compound	space group	case	functional	remark	average electron effective mass [m₀]
Al<sub>3</sub>Ta<sub>3</sub>N<sub>8</sub>	P-6, no. 174	P = 5 GPa	DFT-LDA	-	0.80
K<sub>4</sub>AgAuSbAs	Cm, no. 8	+1.5% biaxial strain in (001), no Poisson relaxation	DFT (PBEsol)	-	0.32
Cu3SbS4	I-43m	-	rSCAN	-	0.18
CuPt-ordered GaAlAs<sub>2</sub>	-	-	DFT (PBEsol)	-	0.06
SiGe	Cm, no. 8	-	r2SCAN+rVV10	-	0.27
Pb<sub>2</sub>ZrTiO<sub>6</sub>	P4mm, no. 99	-	DFT-LDA	-	0.82
w-BN	P63mc	+1.2% uniaxial strain along [1-100]	revPBE	-	0.43
KYSn2O6	P4/mmm	-	DFT (PBE)	-	0.17
BiF5	P63/mmc	-	DFT (r2SCAN)	-	0.70
RuSi	P213	on the lattice of FeSi	DFT (r2SCAN)	doubtful: the gap is so narrow that the bands may be inverted	0.62
BaTiV<sub>2</sub>O<sub>8</sub>	I-4m2, no. 119	-	DFT-LDA	-	1.09
HfZrS<sub>4</sub>	-	sheet	DFT (PBE)	doubtful	0.49
CsYSn2O6	I-42m	-	DFT (PBE)	-	0.22
CdZnSSe	Cm, no. 8	-	DFT-LDA	-	0.10
BaCaF4	P4/mmm	+1% biaxial strain in the (001) plane	DFT (r2SCAN)	-	0.65
Ba<sub>2</sub>AlSbO<sub>6</sub>	P4/mmm, no. 123	-	DFT (PBEsol)	-	0.23
GeSi<sub>5</sub>N<sub>8</sub>	I-4, no. 82	under uniaxial strain of +0.75% in the [110] direction	DFT-LDA	doubtful	0.60
ScNiP	F-43m, no. 216	-	WC	-	1.13
PbSrHfZrO<sub>6</sub>	F-43m, no. 216	-	DFT (PBEsol)	-	0.37
AuPSn<sub>2</sub>O<sub>6</sub>	Pmm2, no. 25	-	DFT (PBE)	doubtful: the gap is so narrow that the bands may be inverted	0.68
Cd4Hg2SSe5	P3m1	-	mBJ	-	0.13
MgTlH<sub>3</sub>	Pm-3m, no. 221	-	DFT (PBE)	-	0.25
GeSn<sub>3</sub>S<sub>5</sub>Se<sub>3</sub>	Pm, no. 6	-	PBE+D3(BJ)	doubtful	0.38
Mg<sub>4</sub>GeSiO<sub>8</sub>	P3m1, no. 156	under uniaxial strain of -0.8% in the [0001] direction	DFT (PBEsol)	-	0.41